Simulation summary

When the reaction [C5H4N]* + Mo(cht)(CO)3 → [C5H4N]Mo(cht)(CO)2* + CO (Mo(cht)(CO)3 = tricarbonyl(cycloheptatriene)molybdenum) at a full inhibitor layer of pyridine (bound by pyridine → C5H4N* + ½ H2; 4.7 per nm²) on clean tungsten (110) surface (surface cell area 1.48 nm², p = 10 Pa) is calculated with transition-state theory on optB88-vdW//r²SCAN+rVV10 (remark: not checked against measurements; a higher saddle may lie on the way; a spectator ligand has slipped on or left its metal; an unconfirmed saddle; with estimated vibrations), the log10 of the site-normalized net reaction rate in s⁻¹ at 150 °C, with competing channels neglected is -29.4, the log10 of the site-normalized net reaction rate in s⁻¹ at 250 °C, with competing channels neglected is -24.7 and the log10 of the site-normalized net reaction rate in s⁻¹ at 350 °C, with competing channels neglected is -21.4.

When HfCl4 adsorbed on a full inhibitor layer of octylphosphonic acid (bound by OctPO3H2 → PC8H18O3* + ½ H2; 5.4 per nm²), less one molecule per cell, on clean copper (111) surface (1.48 nm² periodic slab model) is calculated with transition-state theory on optB88-vdW//r²SCAN+rVV10 (remark: not checked against measurements; the reference layer relaxed to a lower form; with estimated vibrations), the log10(k$_{des}$/s⁻¹) for molecular desorption at 150 °C is 12.3.

We ran transition-state theory on optB88-vdW//r²SCAN+rVV10 on the reaction O-H* + Ru(EtCp)2 → O-Ru(EtCp)* + EtCpH (Ru(EtCp)2 = bis(ethylcyclopentadienyl)ruthenium) at a full inhibitor layer of benzotriazole (bound by benzotriazole + OH* → C6H4N3* + H2O; 2.1 per nm²), less one molecule per cell, on amorphous SiO$_2$ surface with an OH density of 4.1 nm⁻² (surface cell area 1.45 nm², p = 10 Pa) (remark: not checked against measurements; one patch of a glass that a learned potential made; the reference layer relaxed to a lower form; the slab has a lower form; with estimated vibrations) and found that its base-10 logarithm of the product desorption rate constant in s⁻¹ at 250 °C is 4.5 and its log10 of the reactive sticking probability at 250 °C is -11.4.

When the reaction NiCp2 → Ni(C5H5)* + C5H5* (NiCp2 = bis(cyclopentadienyl)nickel) at a full inhibitor layer of aniline (bound by aniline → C6H6N* + ½ H2; 1.9 per nm²), less one molecule per cell, on clean ruthenium (0001) surface (1.57 nm² periodic slab model) is calculated with rev-vdW-DF2//r²SCAN+rVV10 (remark: not checked against measurements), the reaction energy from the separated reactants to the adsorbed products is -4.06 eV.

When the reaction O-H* + MoCl5 → O-MoCl4* + HCl at a full inhibitor layer of trimethoxy(phenyl)silane (bound by SiPh(OMe)3 + H* → SiC8H11O2* + CH4O; 1.8 per nm²) on amorphous Al$_2$O$_3$ surface with an OH density of 7.2 nm⁻² (surface cell area 1.11 nm², p = 10 Pa) is calculated with transition-state theory on HSE06-D3(BJ)//r²SCAN+rVV10 (remark: not checked against measurements; one patch of a glass that a learned potential made; the slab has a lower form; with estimated vibrations), the log10 of the site-normalized net reaction rate in s⁻¹ at 250 °C, with competing channels neglected is -2.6, the log10 of the site-normalized net reaction rate in s⁻¹ at 400 °C, with competing channels neglected is -2.3 and the log10 of the site-normalized net reaction rate in s⁻¹ at 550 °C, with competing channels neglected is -2.1.

When the reaction MoO2Br* + H2 → MoHOBr(OH)* on amorphous MoO$_3$ (OH coverage 4.1 nm⁻²) as native molybdenum oxide, functionalized via O-H* + MoO$_2$Br$_2$ → O-MoO$_2$Br* + HBr (1.46 nm² periodic slab model) is calculated with ωB97M-V//r²SCAN+rVV10 (remark: not checked against measurements; from a constrained structure, not a true saddle; one patch of a glass that a learned potential made; the precursor's own reaction is doubtful; the reference surface relaxed to a lower form), the apparent barrier (transition state vs. separated reactants) is 1.84 eV.

When Hf(NO3)4 adsorbed on a full inhibitor layer of aniline (bound by aniline + OH* → C6H6N* + H2O; 4.2 per nm²) on amorphous HfO2 with 6.7 OH per nm² (1.19 nm² cell) is calculated with HSE06-D3(BJ)//r²SCAN+rVV10 (remark: not checked against measurements; one patch of a glass that a learned potential made), the energy of molecular adsorption, with negative values meaning bound is -0.52 eV.

We ran transition-state theory on rev-vdW-DF2//r²SCAN+rVV10 on the reaction [C6H6N]* + NiCp2 → C5H5* + [C6H6N]Ni(C5H5) (NiCp2 = bis(cyclopentadienyl)nickel) at a full inhibitor layer of aniline (bound by aniline → C6H6N* + ½ H2; 4.5 per nm²) on bare TiN(100) slab (surface cell area 1.78 nm², p = 10 Pa) (remark: not checked against measurements; a structure isn't fully relaxed; from a constrained structure, not a true saddle; its electronic state is in doubt; the final products' energy is unknown; with estimated vibrations) and found that its log10 of the site-normalized net reaction rate in s⁻¹ at 150 °C, with competing channels neglected is -50.6, its log10 of the site-normalized net reaction rate in s⁻¹ at 250 °C, with competing channels neglected is -40.9 and its log10 of the site-normalized net reaction rate in s⁻¹ at 350 °C, with competing channels neglected is -34.3.

When the reaction MoCl5 → MoCl4* + Cl* on bare cubic-phase TaN(100) with a distortion (surface cell area 1.54 nm², p = 10 Pa) is calculated with transition-state theory on optB88-vdW//r²SCAN+rVV10 (remark: r2SCAN+rVV10 missed its lab check on sticking probabilities; from a constrained structure, not a true saddle; includes a rearrangement of the surface; its electronic state is in doubt; the ideal slab's distortion is peculiar to this cell; with estimated vibrations), the E$_a$(from adsorbed state, 250 °C) in the Arrhenius rate law is 0.79 eV and the base-10 logarithm of the unimolecular rate constant from the adsorbed state in s⁻¹ at 250 °C is 5.0.

When dimethylbis(methylcyclopentadienyl)hafnium adsorbed on bare Mo(110) (1.12 nm² cell, gas at 10 Pa) is calculated with transition-state theory on optB88-vdW//r²SCAN+rVV10 (remark: not checked against measurements; the adsorbed molecule has a nearly broken bond), the log10 of the equilibrium fractional coverage by the intact molecule at 250 °C, ignoring reactions is 0.0.

When tetrakis(dimethylamido)hafnium adsorbed on a full inhibitor layer of pyridine (bound by pyridine → C5H4N* + ½ H2; 4.2 per nm²), less one molecule per cell, on clean platinum (111) surface (surface cell area 1.67 nm², p = 10 Pa) is calculated with transition-state theory on rev-vdW-DF2//r²SCAN+rVV10 (remark: not checked against measurements; with estimated vibrations), the log10 of the equilibrium fractional coverage by the intact molecule at 250 °C, ignoring reactions is -9.6.

When the reaction Mo(C6H6)* + H2 → Mo(H2)* + C6H6 on amorphous WO3 with 4.1 OH per nm² (a model of tungsten's native oxide), carrying the product of Mo(C6H6)2 → Mo(C6H6)* + C6H6 (1.46 nm² periodic slab model) is calculated with r²SCAN+rVV10 (remark: not checked against measurements; a lower path may exist; one patch of a glass that a learned potential made; the precursor's own reaction is doubtful; the products lie above the transition state; the reference surface relaxed to a lower form), the apparent barrier (transition state vs. separated reactants) is 0.63 eV.